[r2SCAN + harmonic transition-state theory] regular Al-O bond near the interface of Al2O3 on As-terminated In0.5Ga0.5As(001), 1.0 Å into the amorphous Al2O3 from interface 1, the upper As-terminated (001) face of In0.5Ga0.5As against Al2O3, total charge 0, reaction: Al-O + HF → Al-F + H-O (remark: one path at one site in one model; the bonds that change differ from those named; only H's modes are counted, with one too many at the saddle; no tunnelling; not checked against measurements): hydrogen/deuterium rate ratio of the forward reaction at 125 °C = 1.9, hydrogen/deuterium rate ratio of the forward reaction at 400 °C = 1.4, KIE (k_H/k_D) of the reverse reaction at 125 °C = 2.5, KIE (k_H/k_D) of the reverse reaction at 400 °C = 1.6